Computed values

- PtGeS(100) surface [Pca2₁], 11.7 Å film: DFT (r2SCAN) electron affinity 5.0 eV
- FrCdCl₃ [P6₃/mmc], tellurium substitutional on chlorine, 1 in 18: DFT (r2SCAN) lattice constant a 7.545 Å, lattice constant c 6.562 Å, mean distance from the doped site to its 2 nearest neighbours 2.870 Å, change in volume per atom 2.759 %
- TaMo(110) surface [Pmmm], 11.7 Å film: DFT-PBEsol work function 4.1 eV
- A15 niobium-germanium: DFT (r2SCAN) density of states within about 0.4 eV of the Fermi level 1.046 states/eV per atom
- CrB-type nickel monoboride, aluminum substitutional on nickel, 1 in 12: DFT (r2SCAN) substitution energy 1.3 eV
- ZrOHBr [R3m]: r2SCAN+D3(BJ) lattice constant a 3.383 Å, lattice constant c 17.69 Å, density 5.345 g/cm³, mean distance to the nearest neighbour 2.189 Å, mean distance from O to its 6 nearest neighbours 2.235 Å
- MgHg₂Zn₂Se₅(100) surface [I4̄m2], 6.2 Å film: hybrid DFT (HSE06) electron affinity 3.9 eV
- alpha-mercury sulfide, phosphorus substitutional on sulfur, 1 in 12: rev-vdW-DF2 (remark: doubtful: the moment doesn't fit the electron count, so bands are partly filled on this k-mesh) net spin moment of the cell 0.776 μB, largest spin moment on one atom 0.156 μB
- ScTiTaO₆(100) surface [P4₂nm], 4.7 Å film: DFT-PBEsol calculated band gap 3.4 eV
- Hf3Zr3In [P63/m], neutral B interstitial, 28-atom cell, from the pure elements: MS-PBEl (remark: doubtful: it includes the strain energy of another functional's geometry) defect formation energy -0.8 eV
- InGaPSb [P-4m2], Si substituting for Sb (next to 4 Ga), 1 in 8: DFT (r2SCAN) substitution energy 0.8 eV
- Ca₂SCl₂ [R3̄m], selenium substitutional on sulfur, 1 in 7: r2SCAN+D4 (remark: doubtful: it includes the strain energy of another functional's geometry) substitution energy 0.4 eV
- Cd2ZnTe3 [Cc], S substituting for Te (site 2 of 3), 1 in 18: DFT-PBEsol substitution energy -0.4 eV
- NpOSe [P4/nmm], neutral Se vacancy, 24-atom cell: hybrid DFT (HSE06) net spin moment of the cell 26 μB, largest spin moment on one atom 3.154 μB
- La2SeS3 [Pc]: hybrid DFT (HSE06) energy of formation -2.0 eV/atom
- Sn₅BiSe₆(010) surface [C2/m], 18.6 Å film: DFT (r2SCAN) surface energy 0.2 J/m2